Calculated properties

We ran r²SCAN-D4/SMD//B3LYP-D4 on the Si–H bond-breaking reaction of Si(SiH₃)₃–H, a cluster model for Si, with F⁻(aq) (2 further explicit waters, etchant at 1 mol/L, associative path) (remark: this method missed its lab check) and found that its ΔG of the reactant complex vs. separated reactants (25 °C) is 27.9 kJ/mol, its ΔG‡(TS1) vs. separated reactants (Si–F formation, 25 °C) is 52.5 kJ/mol, its Gibbs free energy of the intermediate (adduct) relative to the separated reactants at 25 °C is 42.5 kJ/mol, its ΔG‡ of TS2 (Si–H scission with H transfer, 25 °C) measured from the separated reactants is 92.0 kJ/mol and its G(product complex) − G(separated reactants) at 25 °C is -2.9 kJ/mol. We ran r²SCAN-D4/SMD//B3LYP-D4 on the reaction of SiH₂F-SiH₃ (a silicon cluster model) with H₃O⁺ in water that hydrolyzes the Si–Si bond (3 further explicit waters, etchant at 1 mol/L, associative path) (remark: this method missed its lab check; probably too high, as the hydronium must stay beside the bond) and found that its ΔG of the reactant complex vs. separated reactants (25 °C) is 35.3 kJ/mol, its Gibbs free energy of the intermediate (adduct) relative to the separated reactants at 25 °C is 50.8 kJ/mol, its second transition-state free energy at 25 °C for silicon–silicon bond cleavage with 2 hydrogen transfers, referenced to infinitely separated reactants is 144.2 kJ/mol and its G(product complex) − G(separated reactants) at 25 °C is -60.0 kJ/mol. When the aqueous cleavage of the Si-O bond of SiH2(SiH3)-OH (a cluster model of silicon) by OH⁻ (3 further explicit waters, etchant at 1 mol/L, associative path) is calculated with PBE0-D3(BJ)/SMD//B3LYP-D4 (remark: this method missed its lab check), the ΔG of the reactant complex vs. separated reactants (25 °C) is -11.2 kJ/mol, the ΔG‡(TS1) vs. separated reactants (Si–O formation, 25 °C) is 42.1 kJ/mol, the Gibbs free energy of the intermediate (adduct) relative to the separated reactants at 25 °C is 17.1 kJ/mol, the ΔG of TS2 vs. separated reactants (Si–O cleavage, 25 °C) is 39.1 kJ/mol and the G(product complex) − G(separated reactants) at 25 °C is -16.3 kJ/mol. When the aqueous cleavage of the B-O bond of BF2-OSi(OH)3 (a cluster model of borosilicate glass) by H2F3⁻ (3 further explicit waters, etchant at 1 mol/L, associative path) is calculated with PBE0-D3(BJ)/SMD//B3LYP-D4 (remark: this method missed its lab check), the ΔG of the reactant complex vs. separated reactants (25 °C) is 4.5 kJ/mol, the ΔG(INT1, adduct) at 25 °C relative to separated reactants is -40.7 kJ/mol, the Gibbs free energy of the second intermediate (adduct) relative to the separated reactants at 25 °C is -22.3 kJ/mol, the Gibbs energy of the third transition state relative to the separated reactants (B-F forms and B-O breaks, 25 °C) is 24.4 kJ/mol and the G(product complex) − G(separated reactants) at 25 °C is -73.0 kJ/mol. When the attack of aqueous F⁻, accompanied by NH₄⁺, on SiGe (modeled by the GeH₂(OH)-SiH₃ cluster) with rupture of the Ge–Si bond (3 further explicit waters, etchant at 1 mol/L, its parts already together, associative path) is calculated with ωB97M-V/C-PCM//B3LYP-D4 (remark: this method missed its lab check), the ΔG of the reactant complex vs. separated reactants (25 °C) is 25.8 kJ/mol, the ΔG(INT1, adduct) at 25 °C relative to separated reactants is 32.5 kJ/mol, the Gibbs free energy of the second intermediate (bond cleaved, new group on the central atom) relative to the separated reactants at 25 °C is 129.8 kJ/mol, the ΔG‡ for H transfer via TS3 measured from the separated reactants at 25 °C is 136.5 kJ/mol and the G(product complex) − G(separated reactants) at 25 °C is 13.4 kJ/mol. We ran ωB97M-V/C-PCM//B3LYP-D4 on the aqueous cleavage of the Si-O bond of SiH2(GeH3)-OH (a cluster model of SiGe) by OH⁻ (3 further explicit waters, etchant at 1 mol/L, associative path) (remark: this method missed its lab check) and found that its ΔG of the reactant complex vs. separated reactants (25 °C) is -16.2 kJ/mol, its ΔG‡(TS1) vs. separated reactants (Si–O formation, 25 °C) is 35.1 kJ/mol, its Gibbs free energy of the intermediate (adduct) relative to the separated reactants at 25 °C is -6.8 kJ/mol, its Gibbs free energy of TS2 (Si–O bond cleavage with H transfer) relative to the separated reactants at 25 °C is 34.2 kJ/mol and its G(product complex) − G(separated reactants) at 25 °C is -16.9 kJ/mol. We ran PBE0-D3(BJ)/SMD//B3LYP-D4 on the aqueous cleavage of the Si-O bond of Si(OH)F2-OSiH3 (a cluster model of SiO2) by HF (6 further explicit waters, etchant at 1 mol/L, associative path) (remark: this method missed its lab check) and found that its ΔG of the reactant complex vs. separated reactants (25 °C) is 15.1 kJ/mol, its ΔG‡(TS1) vs. separated reactants (Si–F formation, 25 °C) is 33.1 kJ/mol, its ΔG(INT1, adduct) at 25 °C relative to separated reactants is 4.8 kJ/mol, its Gibbs free energy of the second intermediate (adduct) relative to the separated reactants at 25 °C is 32.7 kJ/mol, its ΔG(TS3, Si–O cleavage) vs. separated reactants at 25 °C is 42.7 kJ/mol and its G(product complex) − G(separated reactants) at 25 °C is 20.3 kJ/mol. When the aqueous cleavage of the Si-Si bond of SiH2(SiH3)-SiH3 (a cluster model of silicon) by water (6 further explicit waters, in pure water, direct path with no adduct) is calculated with ωB97M-V/C-PCM//B3LYP-D4 (remark: this method missed its lab check), the ΔG of the reactant complex vs. separated reactants (25 °C) is 28.3 kJ/mol, the ΔG‡(TS1) vs. separated reactants, Si-O forms, Si-Si breaks, 2 H transfers, 25 °C is 137.8 kJ/mol, the relative free energy of the post-cleavage intermediate carrying a new group on its center (25 °C, sum of isolated reactants set to zero) is 121.6 kJ/mol and the G(product complex) − G(separated reactants) at 25 °C is -39.7 kJ/mol. When the aqueous cleavage of the Ti-O bond of Ti(OSiH3)2(OH)-OSiH3 (a cluster model of a silicate of Ti) by HF2⁻ (3 further explicit waters, etchant at 1 mol/L, a path on which the metal first binds the new group) is calculated with PBE0-D3(BJ)/SMD//B3LYP-D4 (remark: this method missed its lab check; includes the metal's uptake of water; the metal may hold too few waters; forms with a further bridge, which can be much lower, were left out), the ΔG of the reactant complex vs. separated reactants (25 °C) is 23.5 kJ/mol, the activation free energy ΔG‡ from the isolated reactants to TS1 at 25 °C (H transfer with formation of the Ti-F bond) is 33.2 kJ/mol, the relative Gibbs energy of intermediate 1 (bond intact, new group other than H2O on the metal center, 25 °C, separated reactants = 0) is -9.8 kJ/mol, the ΔG of TS2 vs. separated reactants (Ti–F formation, 25 °C) is 23.1 kJ/mol, the Gibbs free energy change at 25 °C from the separated reactants to the second intermediate, with the bond intact and a new non-water ligand on the metal center is -29.9 kJ/mol and the ΔG‡ for H transfer via TS3 measured from the separated reactants at 25 °C is 4.0 kJ/mol. When the scission of the Si-N bond of Si(NH₂)₂(OH)-NHSiH₃ (a Si3N4 model cluster) by HF₂⁻ in aqueous solution (no further explicit waters, etchant at 1 mol/L, associative path) is calculated with r²SCAN-D4/SMD//B3LYP-D4 (remark: this method missed its lab check; with so few waters the separated reactants lie too high, so the etchant seems too reactive), the ΔG of the reactant complex vs. separated reactants (25 °C) is 0.7 kJ/mol, the ΔG‡(TS1) vs. separated reactants (Si–F formation, 25 °C) is 55.4 kJ/mol, the ΔG(INT1, adduct) at 25 °C relative to separated reactants is -21.2 kJ/mol, the TS2 free energy referenced to the free reactants (H-transfer step, T = 25 °C) is 55.0 kJ/mol, the Gibbs free energy of the second intermediate (adduct) relative to the separated reactants at 25 °C is 11.9 kJ/mol and the G(product complex) − G(separated reactants) at 25 °C is -39.9 kJ/mol. When the wet-etch step in which H₃PO₄ in water breaks the Si-O bond of the SiO₂ cluster model Si(OSiH₃)(OH)₂-OSiH₃ (no further explicit waters, etchant at 1 mol/L, associative path) is calculated with ωB97M-V/SMD//B3LYP-D4 (remark: this method missed its lab check), the ΔG of the reactant complex vs. separated reactants (25 °C) is 16.6 kJ/mol, the activation free energy ΔG‡ from the isolated reactants to TS1 at 25 °C (H transfer with formation of the Si-O bond) is 78.5 kJ/mol, the Gibbs free energy of the intermediate (adduct) relative to the separated reactants at 25 °C is 61.4 kJ/mol and the G(product complex) − G(separated reactants) at 25 °C is 26.3 kJ/mol. When the aqueous-phase reaction of OH⁻ and N(CH₃)₄⁺ with the silicon cluster model SiH₂F-SiH₃ that breaks the Si–Si bond (3 further explicit waters, etchant at 1 mol/L, its parts already together, associative path) is calculated with ωB97M-V/SMD//B3LYP-D4 (remark: this method missed its lab check), the ΔG of the reactant complex vs. separated reactants (25 °C) is 27.4 kJ/mol, the Gibbs free energy of the intermediate (adduct) relative to the separated reactants at 25 °C is -24.7 kJ/mol, the TS2 free energy referenced to the infinitely separated reactants (Si–Si bond rupture and H transfer, 25 °C) is -2.7 kJ/mol and the G(product complex) − G(separated reactants) at 25 °C is -129.7 kJ/mol. We ran ωB97M-V/SMD//B3LYP-D4 on Si-N scission by HO₂⁻(aq) (no O-O scission in the anion, SiCN modeled as the cluster Si(CH₂SiH₃)(OH)₂-NHSiH₃) (3 further explicit waters, etchant at 1 mol/L, associative path) (remark: this method missed its lab check) and found that its ΔG of the reactant complex vs. separated reactants (25 °C) is -7.9 kJ/mol, its ΔG‡(TS1) vs. separated reactants (Si–O formation, 25 °C) is 28.8 kJ/mol, its ΔG(INT1, adduct) at 25 °C relative to separated reactants is 17.0 kJ/mol, its TS2 free energy referenced to the free reactants (H-transfer step, T = 25 °C) is 51.7 kJ/mol, its Gibbs free energy of the second intermediate (adduct) relative to the separated reactants at 25 °C is 25.5 kJ/mol and its TS3 free energy vs. free reactants (H transfer with Si-N bond rupture, 25 °C) is 34.2 kJ/mol. We ran ωB97M-V/SMD//B3LYP-D4 on the aqueous cleavage of the Ge-Ge bond of GeH-Ge at a corner of a ten-atom cage cut from germanium and capped with H, as on a (111) face (a cluster model of germanium) by water (3 further explicit waters, in pure water, direct path with no adduct) (remark: this method missed its lab check) and found that its ΔG of the reactant complex vs. separated reactants (25 °C) is 14.5 kJ/mol, its relative free energy of the post-cleavage intermediate carrying a new group on its center (25 °C, sum of isolated reactants set to zero) is 153.4 kJ/mol, its TS2 free energy referenced to the free reactants (H-transfer step, T = 25 °C) is 156.5 kJ/mol and its G(product complex) − G(separated reactants) at 25 °C is 49.1 kJ/mol. When the aqueous cleavage of the Si-O bond of Si(CH3)2(OH)-OSi(OH)3 (a cluster model of a low-k organosilicate) by F⁻ (3 further explicit waters, etchant at 1 mol/L, associative path) is calculated with r²SCAN-D4/SMD//B3LYP-D4 (remark: this method missed its lab check), the ΔG of the reactant complex vs. separated reactants (25 °C) is -7.2 kJ/mol, the Gibbs free energy of the intermediate (adduct) relative to the separated reactants at 25 °C is 45.7 kJ/mol, the ΔG of TS2 vs. separated reactants (Si–O cleavage, 25 °C) is 65.8 kJ/mol and the G(product complex) − G(separated reactants) at 25 °C is 17.1 kJ/mol. We ran LC-ωPBE-D3(BJ)/SMD//B3LYP-D4 on the aqueous etch step in which OH⁻ breaks the Si-O bond of the Si(CH₂CH₂CF₃)(CH₃)₂-OSiH₃ cluster (a model for a silylated oxide or low-k layer) (3 further explicit waters, etchant at 1 mol/L, associative path) (remark: this method missed its lab check) and found that its ΔG of the reactant complex vs. separated reactants (25 °C) is 36.2 kJ/mol, its ΔG‡(TS1) vs. separated reactants (Si–O formation, 25 °C) is 80.0 kJ/mol, its Gibbs free energy of the intermediate (adduct) relative to the separated reactants at 25 °C is 74.0 kJ/mol, its ΔG of TS2 vs. separated reactants (Si–O cleavage, 25 °C) is 78.3 kJ/mol and its G(product complex) − G(separated reactants) at 25 °C is 10.8 kJ/mol. When the aqueous cleavage of the Si-O bond of Si(OH)2F-OSi(OH)3 (a cluster model of SiO2) by HF2⁻ (4 further explicit waters, etchant at 1 mol/L, associative path) is calculated with ωB97M-V/SMD//B3LYP-D4 (remark: this method missed its lab check), the ΔG of the reactant complex vs. separated reactants (25 °C) is -2.6 kJ/mol, the activation free energy ΔG‡ from the isolated reactants to TS1 at 25 °C (H transfer with formation of the Si-F bond) is 20.1 kJ/mol, the Gibbs free energy of the intermediate (adduct) relative to the separated reactants at 25 °C is -0.2 kJ/mol and the G(product complex) − G(separated reactants) at 25 °C is -16.5 kJ/mol. When Si–N bond cleavage in Si(NH₂)₂(OH)-NHSiH₃ (silicon nitride cluster model) via acid hydrolysis with aqueous H₃O⁺ (2 further explicit waters, etchant at 1 mol/L, associative path) is calculated with ωB97M-V/C-PCM//B3LYP-D4 (remark: this method missed its lab check), the ΔG of the reactant complex vs. separated reactants (25 °C) is -38.1 kJ/mol, the ΔG‡(TS1) vs. separated reactants (Si–O formation, 25 °C) is -20.2 kJ/mol, the ΔG(INT1, adduct) at 25 °C relative to separated reactants is -26.2 kJ/mol, the G_rel of the 2nd TS (3 H transfers, T = 25 °C, zero at isolated reactants) is -12.9 kJ/mol, the Gibbs free energy of the second intermediate (adduct) relative to the separated reactants at 25 °C is -79.6 kJ/mol and the G(INT3, adduct) − G(separated reactants) at 25 °C is -50.7 kJ/mol. When the reaction Si(CH₃)(OH)₂-NHSiH₃ + HF + HCl (aq, Si-N cleavage, SiCN cluster model) (3 further explicit waters, etchant at 1 mol/L, its parts already together, associative path) is calculated with LC-ωPBE-D3(BJ)/SMD//B3LYP-D4 (remark: this method missed its lab check), the ΔG of the reactant complex vs. separated reactants (25 °C) is 0.1 kJ/mol, the activation free energy ΔG‡ from the isolated reactants to TS1 at 25 °C (H transfer with formation of the Si-F bond) is 27.8 kJ/mol, the Gibbs free energy of the intermediate (adduct) relative to the separated reactants at 25 °C is -7.1 kJ/mol and the G(product complex) − G(separated reactants) at 25 °C is -73.3 kJ/mol. We ran ωB97M-V/SMD//B3LYP-D4 on the reaction of H₃O⁺(aq) with the SiGe model cluster SiH₃-GeH₃ that hydrolyzes the Si–Ge bond (3 further explicit waters, etchant at 1 mol/L, direct path with no adduct) (remark: this method missed its lab check; probably too high, as the hydronium must stay beside the bond) and found that its ΔG of the reactant complex vs. separated reactants (25 °C) is 33.7 kJ/mol, its ΔG(TS) vs. isolated reactants at 25 °C (Si–O formation, Si–Ge scission, 2 H transfers) is 158.7 kJ/mol and its G(product complex) − G(separated reactants) at 25 °C is -14.5 kJ/mol. When the aqueous oxidation of the Si-As bond of SiH2(OH)-AsH2 (a cluster model of arsenic-doped silicon) by peracetic acid with HF (3 further explicit waters, etchant at 1 mol/L, its parts already together, multistep oxidation) is calculated with PBE0-D3(BJ)/SMD//B3LYP-D4 (remark: this method missed its lab check), the ΔG of the reactant complex vs. separated reactants (25 °C) is 10.0 kJ/mol, the activation free energy ΔG‡ from the isolated reactants to TS1 at 25 °C (H transfer with formation of the Si-O bond) is 63.8 kJ/mol, the Gibbs free energy of the intermediate (adduct) relative to the separated reactants at 25 °C is 61.6 kJ/mol, the Gibbs energy of the second transition state relative to the separated reactants, As-O forms, Si-As breaks, O-O breaks and 2 H transfers, 25 °C is 71.3 kJ/mol and the G(product complex) − G(separated reactants) at 25 °C is -367.7 kJ/mol. We ran LC-ωPBE-D3(BJ)/SMD//B3LYP-D4 on the aqueous cleavage of the Sn-O bond of Sn(OH)F2-OSn(OH)3 (a cluster model of SnO2) by HCl (3 further explicit waters, etchant at 1 mol/L, its parts already together, a path on which the metal first binds the new group) (remark: this method missed its lab check; includes the metal's uptake of water; the metal may hold too few waters; forms with a further bridge, which can be much lower, were left out) and found that its ΔG of the reactant complex vs. separated reactants (25 °C) is -120.5 kJ/mol, its ΔG‡(TS1) vs. separated reactants (Sn–Cl formation, 25 °C) is -95.4 kJ/mol, its intermediate free energy referenced to the free reactants (bond not yet broken, entering group other than water bonded to the metal, 25 °C) is -179.3 kJ/mol, its ΔG of TS2 vs. separated reactants (Sn–O cleavage, 25 °C) is -118.9 kJ/mol and its G(product complex) − G(separated reactants) at 25 °C is -145.1 kJ/mol. When the aqueous-phase silicon–carbon bond oxidation of Si(OSiH₃)₂(OH)-CH₃ (a model cluster for a low-dielectric-constant organosilicate) with H₂SO₅ as the oxidant (3 further explicit waters, etchant at 1 mol/L, its parts already together, multistep oxidation) is calculated with ωB97M-V/SMD//B3LYP-D4 (remark: this method missed its lab check), the ΔG of the reactant complex vs. separated reactants (25 °C) is 20.4 kJ/mol, the activation free energy ΔG‡ from the isolated reactants to TS1 at 25 °C (H transfer with formation of the Si-O bond) is 81.7 kJ/mol, the Gibbs free energy of the intermediate (adduct) relative to the separated reactants at 25 °C is 74.3 kJ/mol and the G(product complex) − G(separated reactants) at 25 °C is -316.9 kJ/mol. When the reaction of H₃O⁺(aq) with the InAs model cluster In(OH)₂(H₂O)-AsH₂ that hydrolyzes the In–As bond (4 further explicit waters, etchant at 1 mol/L, hydrolysis) is calculated with PBE0-D3(BJ)/SMD//B3LYP-D4 (remark: this method missed its lab check; includes the metal's uptake of water; the metal may hold too few waters), the ΔG of the reactant complex vs. separated reactants (25 °C) is -48.0 kJ/mol, the Gibbs free energy of TS1 relative to the separated reactants (3 H transfers) at 25 °C is 36.9 kJ/mol, the free-energy change at 25 °C from the separated reactants to the intermediate with the bond unbroken and no new group besides water on the metal is 0.6 kJ/mol, the ΔG of TS2 vs. separated reactants (In–As cleavage, 25 °C) is 34.2 kJ/mol and the G(product complex) − G(separated reactants) at 25 °C is 7.2 kJ/mol. When aqueous Si-O scission with HF₂⁻ as the etching species (Si(OH)₃-OSi(OH)F₂ cluster for SiO₂) (3 further explicit waters, etchant at 1 mol/L, associative path) is calculated with ωB97M-V/C-PCM//B3LYP-D4 (remark: this method missed its lab check), the ΔG of the reactant complex vs. separated reactants (25 °C) is -5.9 kJ/mol and the Gibbs free energy of the intermediate (adduct) relative to the separated reactants at 25 °C is 1.9 kJ/mol. When the aqueous cleavage of the Si-O bond of SiH(SiH3)2-OH (a cluster model of silicon) by OH⁻ (3 further explicit waters, etchant at 1 mol/L, associative path) is calculated with DLPNO-CCSD(T)/CBS//B3LYP-D4 plus ωB97M-V/SMD solvation (remark: this method missed its lab check), the ΔG of the reactant complex vs. separated reactants (25 °C) is -17.1 kJ/mol, the ΔG‡(TS1) vs. separated reactants (Si–O formation, 25 °C) is 39.5 kJ/mol, the Gibbs free energy of the intermediate (adduct) relative to the separated reactants at 25 °C is 18.9 kJ/mol, the Gibbs free energy of TS2 (Si–O bond cleavage with H transfer) relative to the separated reactants at 25 °C is 39.9 kJ/mol and the G(product complex) − G(separated reactants) at 25 °C is -16.9 kJ/mol. When hydrolysis of the Si–N bond in the silicon nitride cluster model Si(NH₂)₃-NH₂ by water in aqueous solution (1 further explicit water, in pure water, associative path) is calculated with PBE0-D3(BJ)/SMD//B3LYP-D4 (remark: this method missed its lab check), the ΔG of the reactant complex vs. separated reactants (25 °C) is 5.7 kJ/mol, the relative Gibbs free energy of TS1 (Si-O bond forming and 2 H transfers, 25 °C, separated reactants set to zero) is 83.7 kJ/mol, the Gibbs free energy of the intermediate (adduct) relative to the separated reactants at 25 °C is 0.1 kJ/mol and the G(product complex) − G(separated reactants) at 25 °C is -44.3 kJ/mol. When the acid hydrolysis of the Ge-H bond of GeH(SiH₃)₂-H (a cluster model of SiGe) with H₃O⁺ in aqueous solution (3 further explicit waters, etchant at 1 mol/L, direct path with no adduct) is calculated with PBE0-D3(BJ)/SMD//B3LYP-D4 (remark: this method missed its lab check), the ΔG of the reactant complex vs. separated reactants (25 °C) is 32.4 kJ/mol, the free energy barrier measured from the isolated reactants at 25 °C for forming Ge–O and breaking Ge–H with 2 H transfers is 145.6 kJ/mol and the G(product complex) − G(separated reactants) at 25 °C is 39.7 kJ/mol. When the OH⁻-mediated cleavage of the Si(CH₃)₂-O Si-O bond in ring Si(CH₃)₂O(SiH₂O)₃ (low-k organosilicate cluster model), in water (3 further explicit waters, etchant at 1 mol/L, associative path) is calculated with ωB97M-V/SMD//B3LYP-D4 (remark: this method missed its lab check), the ΔG of the reactant complex vs. separated reactants (25 °C) is 34.8 kJ/mol, the ΔG‡(TS1) vs. separated reactants (Si–O formation, 25 °C) is 67.1 kJ/mol, the Gibbs free energy of the intermediate (adduct) relative to the separated reactants at 25 °C is 42.6 kJ/mol, the ΔG of TS2 vs. separated reactants (Si–O cleavage, 25 °C) is 50.4 kJ/mol and the G(product complex) − G(separated reactants) at 25 °C is -6.5 kJ/mol. When the aqueous cleavage of the Si-Ge bond of SiH(GeH3)(OH)-GeH3 (a cluster model of SiGe) by HF with H3O⁺ (3 further explicit waters, etchant at 1 mol/L, its parts already together, associative path) is calculated with ωB97M-V/C-PCM//B3LYP-D4 (remark: this method missed its lab check), the ΔG of the reactant complex vs. separated reactants (25 °C) is 31.9 kJ/mol, the relative Gibbs free energy of TS1 (Si-F bond forming and 2 H transfers, 25 °C, separated reactants set to zero) is 40.5 kJ/mol, the Gibbs free energy of the intermediate (adduct) relative to the separated reactants at 25 °C is 20.8 kJ/mol, the relative Gibbs energy of TS2 at 25 °C (Si-Ge cleavage and 2 H transfers, separated reactants set to zero) is 117.0 kJ/mol and the G(product complex) − G(separated reactants) at 25 °C is -80.9 kJ/mol. When the aqueous cleavage of the Si-N bond of SiF3-N(SiH3)2 (a cluster model of silicon nitride) by HF (2 further explicit waters, etchant at 1 mol/L, associative path) is calculated with DLPNO-CCSD(T)/CBS//B3LYP-D4 plus ωB97M-V/SMD solvation (remark: this method missed its lab check), the ΔG of the reactant complex vs. separated reactants (25 °C) is 33.3 kJ/mol, the activation free energy ΔG‡ from the isolated reactants to TS1 at 25 °C (H transfer with formation of the Si-F bond) is 45.3 kJ/mol, the ΔG(INT1, adduct) at 25 °C relative to separated reactants is 22.9 kJ/mol, the G_rel of the 2nd TS (2 H transfers, T = 25 °C, zero at isolated reactants) is 40.5 kJ/mol, the Gibbs free energy of the second intermediate (adduct) relative to the separated reactants at 25 °C is 6.3 kJ/mol and the ΔG(isolated reactants → TS3) at 25 °C with the Si-O bond forming in TS3 is 19.2 kJ/mol. When the aqueous cleavage of the Si-Si bond of Si(SiH3)F2-SiH3 (a cluster model of silicon) by OH⁻ (6 further explicit waters, etchant at 1 mol/L, associative path) is calculated with ωB97M-V/C-PCM//B3LYP-D4 (remark: this method missed its lab check), the ΔG of the reactant complex vs. separated reactants (25 °C) is 19.9 kJ/mol, the ΔG(INT1, adduct) at 25 °C relative to separated reactants is -53.4 kJ/mol, the Gibbs free energy of the second intermediate (bond cleaved, new group on the central atom) relative to the separated reactants at 25 °C is -21.3 kJ/mol, the free energy of the third transition state (2 hydrogen transfers) relative to the isolated reactants at 25 °C is -15.8 kJ/mol and the G(product complex) − G(separated reactants) at 25 °C is -167.3 kJ/mol.